DFT results

Within r2SCAN meta-GGA, layered hexagonal (held flat) Al0.75Sc0.25N with Si on 6.25% of the cation sites and compensating vacancies on 2.08% of the cation sites (clamped to the wurtzite phase's (0001) plane at -2% biaxial strain, one quasi-random Al32Sc12Si3N48 cell) (remark: not checked against measurements) is found to have an energy relative to the wz film of 424.2 meV per formula unit.